Computed values

monoclinic ZrTi₂SnTe₈ (space group P2/m, #10), freestanding sheet, 1 layer
functional: LDA
work function: 5.21 eV

LiZn, (111)-oriented film, about 11 Å thick, with Cd for the outermost Li
functional: PBEsol+D3(BJ)
work function: 4.02 eV

Ni, (001)-oriented film, about 9 Å thick, with Ru for the outermost Ni
functional: PBE
work function: 5.04 eV

(100) tetragonal CeFeSi surface (space group P4/nmm, #129), 10.0 Å film
functional: PBEsol
work function: 3.24 eV